DFT results

B1 barium sulfide
functional: DFT (PBEsol)
calculated minimum direct energy gap: 2.096 eV
experiment: smallest direct gap = 3.94 eV (NaCl structure, 2 K, at X)

quartz (silica) in P3<sub>1</sub>21, trigonal, (0001) face, 9.2 Å film
functional: RPBE
remark: doubtful: it includes the strain energy of another functional's geometry
E<sub>surf</sub>: 2.1 J m⁻²
experiment: SiO2 (quartz, P3121): mean surface energy = 0.78 J/m² (powder)

HfZrTiN<sub>3</sub> in Imm2, orthorhombic, neutral titanium antisite on the hafnium site (TiHf), 30-atom cell
functional: DFT (PBE)
average outward relaxation of the first-neighbor shell around the defect: -0.019 Å
maximum host-atom displacement Δr<sub>max</sub>: 0.076 Å

Fe2SbAsS2 in P21
functional: DFT (PBEsol)
remark: doubtful
hole effective mass (harmonic mean over directions): 1.118 mₑ

CoFe, (110) film, about 10 Å thick, with Ga for the outermost Fe
functional: DFT (PBE)
magnetization M: 1.5 μB per atom

RuIrO<sub>4</sub> in Cmmm, orthorhombic
functional: DFT (r2SCAN)
formation energy from the elements: -1.1 eV/atom

CaNi<sub>2</sub>Si<sub>2</sub>(1 0 0) in I4/mmm, tetragonal, 8.0 Å film
functional: DFT (PBE)
E<sub>surf</sub>: 1.4 J m⁻²

Ge<sub>2</sub>Sb<sub>4</sub>Se<sub>3</sub>Te<sub>5</sub>, sheet
functional: DFT (LDA)
remark: doubtful
E<sub>vac</sub> − E<sub>CBM</sub>: 5.3 eV

FeTi2S4 in C2/m, (001) surface, 15.2 Å film
functional: DFT (r2SCAN)
remark: doubtful: it includes the strain energy of another functional's geometry
E<sub>surf</sub>: 1.7 J m⁻²

InAl<sub>4</sub>As<sub>4</sub>Sb(0 1 0) in Imm2, orthorhombic, 8.2 Å film
functional: PBE+D4
remark: doubtful: it includes the strain energy of another functional's geometry
E<sub>surf</sub>: 0.8 J m⁻²

Pd<sub>2</sub>PtNi<sub>3</sub>Ge<sub>2</sub>Si in Pm, monoclinic
functional: DFT (PBEsol)
calculated band gap: 0.0 eV

Zr2CN in R-3m, Cl substituting for N, 1 in 7
functional: DFT (r2SCAN)
substitution energy E<sub>sub</sub>: 3.0 eV